Computed values

According to HISS, Mg2CoZn3 (R-3m) has a mean atomic volume of 15 Å^3/atom.

At the r²SCAN level, Cu2MgSSe3Si (Cm) (+0.8% biaxial strain in the (001) plane) shows a mean atomic volume of 21 Å^3/atom.

According to rev-vdW-DF2, Hf2MoSe6 (C2/m) has a mean atomic volume of 24 Å^3/atom.

According to PET-OMAD-S (machine-learned potential), CuMgRuTa (P4/nmm) has a mean atomic volume of 15 Å^3/atom.

At the PET-OMat-S+D3(BJ) (machine-learned potential) level, K3Li2Nb5O15 (P4/mbm) (+1.5% biaxial strain in the (110) plane) shows a mean atomic volume of 13 Å^3/atom.

According to HISS, CaInSn (P63/mmc) has a mean atomic volume of 27 Å^3/atom.

According to PET-OMat-S (machine-learned potential), CoGeW (Pnma) has a mean atomic volume of 13 Å^3/atom.

At the HSE level, AuCl6CuK2 (I4/mmm) (+1.5% biaxial strain in the (001) plane) shows a mean atomic volume of 28 Å^3/atom.